{"compound": "CmO", "space_group": "Fm-3m", "method": "HSEsol", "remark": "not the ground state", "cell volume per atom [Å³/atom]": 14.8}
{"compound": "In4Ni3", "space_group": "C2/m", "method": "DFT-PBEsol", "cell volume per atom [Å³/atom]": 17.5}